With the study of a defect (r2SCAN, against HSE06's band edges), we obtain for Sn substituting for Se in orthorhombic Bi4O4Se3 in Amm2 a defect's formation energy in mid-gap, under the growth that favours it of 4.01 eV and a defect's formation energy in mid-gap on its cheapest site, under the growth that favours it of 3.92 eV.
With the study of a defect (r2SCAN, against HSE06's band edges), we obtain for the Zn vacancy in ordered inverse spinel Zn2TiO4 a defect's formation energy in mid-gap, under the growth that favours it of 1.02 eV.
Calculations on Al substituting for Si in orthorhombic K4BaTa6Si4O26 in Amm2 with the study of a defect (r2SCAN, against HSE06's band edges, with one trapped carrier's self-interaction removed) yield a defect's formation energy in mid-gap, under the growth that favours it of 0.32 eV.
With the study of a defect (r2SCAN, against HSE06's band edges), we obtain for N substituting for O in cubic perovskite SrTiO3 a defect's formation energy in mid-gap, under the growth that favours it of 1.84 eV.
Calculations on a Cu interstitial in orthorhombic Bi2ZrO5 in Pnma with the study of a defect (r2SCAN, against HSE06's band edges) yield a defect's formation energy in mid-gap, under the growth that favours it of 1.61 eV and an interstitial's formation energy in mid-gap, from its element of 1.61 eV.
Calculations on a Cu interstitial in rhombohedral As2Te2Se in R-3m with the study of a defect (r2SCAN+rVV10, against HSE06's band edges) yield a defect's formation energy in mid-gap, under the growth that favours it of 0.92 eV and an interstitial's formation energy in mid-gap, from its element of 0.68 eV.
Calculations on interstitial Li in ScAl3N4 in Cm with the study of a defect (r2SCAN, against HSE06's band edges, with one trapped carrier's self-interaction removed) yield a defect's formation energy in mid-gap, under the growth that favours it of 0.31 eV and an interstitial's formation energy in mid-gap, from its element of 0.31 eV.
With the study of a defect (r2SCAN+rVV10, against HSE06's band edges, with one trapped carrier's self-interaction removed), we obtain for Ge substituting for Ta in orthorhombic Ba3TaAs3O in Pnma a defect's formation energy in mid-gap, under the growth that favours it of 1.14 eV and a defect's formation energy in mid-gap on its cheapest site, under the growth that favours it of 1.14 eV.
Calculations on a H interstitial in alpha-SrSiO3 in C2/c with the study of a defect (r2SCAN, against HSE06's band edges) yield a defect's formation energy in mid-gap, under the growth that favours it of 1.12 eV.
With the study of a defect (r2SCAN, against HSE06's band edges), we obtain for Mn substituting for Ag in orthorhombic Ag2CdSiS4 in Pmn21 a defect's formation energy in mid-gap, under the growth that favours it of 0.37 eV.
With the study of a defect (r2SCAN, against HSE06's band edges), we obtain for Ge on P's site in BeP2 in C2/c a defect's formation energy in mid-gap, under the growth that favours it of 1.36 eV.
With the study of a defect (r2SCAN+rVV10, against HSE06's band edges), we obtain for an O interstitial in tetragonal Hg2Cd2ZnSe5 in I-4m2 a defect's formation energy in mid-gap, under the growth that favours it of 1.54 eV and an interstitial's formation energy in mid-gap, from its element of -0.13 eV.
Calculations on As substituting for Te in trigonal Mg4CdTe5 in P3m1 with the study of a defect (r2SCAN+rVV10, against HSE06's band edges, with one trapped carrier's self-interaction removed) yield a defect's formation energy in mid-gap, under the growth that favours it of 0.46 eV.
Calculations on Sb substituting for Ge in tetragonal CdZnGe2P4 in I-4 with the study of a defect (r2SCAN, against HSE06's band edges) yield a defect's formation energy in mid-gap, under the growth that favours it of 1.19 eV and a defect's formation energy in mid-gap on its cheapest site, under the growth that favours it of 1.19 eV.
Calculations on a Na interstitial in tetragonal MgBeSn2As4 in I-4 with the study of a defect (r2SCAN+rVV10, against HSE06's band edges) yield a defect's formation energy in mid-gap, under the growth that favours it of 1.37 eV and an interstitial's formation energy in mid-gap, from its element of 0.31 eV.
Calculations on a Be interstitial in monoclinic La2O2(O2) in C2/m with the study of a defect (r2SCAN, against HSE06's band edges) yield a defect's formation energy in mid-gap, under the growth that favours it of 3.70 eV and an interstitial's formation energy in mid-gap, from its element of -1.82 eV.
Calculations on interstitial H in As4Se3 in Pnma with the study of a defect (r2SCAN+rVV10, against HSE06's band edges) yield a defect's formation energy in mid-gap, under the growth that favours it of 1.68 eV.
With the study of a defect (r2SCAN+rVV10, against HSE06's band edges, with one trapped carrier's self-interaction removed), we obtain for P substituting for S in monoclinic Na2ZrS3 in C2/m a defect's formation energy in mid-gap, under the growth that favours it of 1.32 eV.
Calculations on Cr substituting for Si in keatite (SiO2) with the study of a defect (r2SCAN, against HSE06's band edges) yield a defect's formation energy in mid-gap, under the growth that favours it of 1.42 eV.
With the study of a defect (r2SCAN, against HSE06's band edges), we obtain for a Te interstitial in monoclinic Mg2Ge2As3P in C2 a defect's formation energy in mid-gap, under the growth that favours it of 3.50 eV and an interstitial's formation energy in mid-gap, from its element of 2.62 eV.
With the study of a defect (r2SCAN, against HSE06's band edges), we obtain for a Si interstitial in monoclinic YSc3O6 in P21/m a defect's formation energy in mid-gap, under the growth that favours it of -0.35 eV and an interstitial's formation energy in mid-gap, from its element of -0.35 eV.
With the study of a defect (r2SCAN+rVV10, against HSE06's band edges), we obtain for Zn substituting for Al in cubic In7AlAs8 in F-43m a defect's formation energy in mid-gap, under the growth that favours it of 0.13 eV and a defect's formation energy in mid-gap on its cheapest site, under the growth that favours it of 0.13 eV.
Calculations on an Al interstitial in FeSi-type RuSi with the study of a defect (r2SCAN, against HSE06's band edges) yield a defect's formation energy in mid-gap, under the growth that favours it of 5.57 eV and an interstitial's formation energy in mid-gap, from its element of 4.49 eV.
Calculations on Rh substituting for Si in monoclinic Cu2ZnSiTe2S2 in C2 with the study of a defect (r2SCAN, against HSE06's band edges) yield a defect's formation energy in mid-gap, under the growth that favours it of 2.40 eV.
With the study of a defect (r2SCAN, against HSE06's band edges), we obtain for the Be vacancy in monoclinic BeGeAsP in Cc a defect's formation energy in mid-gap, under the growth that favours it of 2.07 eV.
Calculations on a F interstitial in rhombohedral In6MoO12 in R-3 with the study of a defect (r2SCAN, against HSE06's band edges) yield a defect's formation energy in mid-gap, under the growth that favours it of 1.86 eV and an interstitial's formation energy in mid-gap, from its element of -0.97 eV.
Calculations on N substituting for S in tetragonal Al4C2SeS in I-4 with the study of a defect (r2SCAN, against HSE06's band edges, with one trapped carrier's self-interaction removed) yield a defect's formation energy in mid-gap, under the growth that favours it of 2.61 eV and a defect's formation energy in mid-gap on its cheapest site, under the growth that favours it of 2.61 eV.
Calculations on a N self-interstitial in orthorhombic Ta3N5 in Cmcm with the study of a defect (r2SCAN, against HSE06's band edges) yield a defect's formation energy in mid-gap, under the growth that favours it of 3.07 eV and an interstitial's formation energy in mid-gap, from its element of 2.05 eV.
Calculations on Zn substituting for Sc in orthorhombic Ba5Sc6O14 in Cmc21 with the study of a defect (r2SCAN, against HSE06's band edges, with one trapped carrier's self-interaction removed) yield a defect's formation energy in mid-gap, under the growth that favours it of -0.05 eV.
Calculations on Pd substituting for In in brownmillerite Sr2In2O5 in Ima2 with the study of a defect (r2SCAN, against HSE06's band edges) yield a defect's formation energy in mid-gap, under the growth that favours it of 0.81 eV.
Calculations on Ir substituting for Sr in rhombohedral SrCaU2O8 in R-3m with the study of a defect (r2SCAN, against HSE06's band edges) yield a defect's formation energy in mid-gap, under the growth that favours it of 1.59 eV.
With the study of a defect (r2SCAN, against HSE06's band edges), we obtain for an O interstitial in wurtz-stannite Cu2MgSiS4 a defect's formation energy in mid-gap, under the growth that favours it of 2.83 eV and an interstitial's formation energy in mid-gap, from its element of -1.26 eV.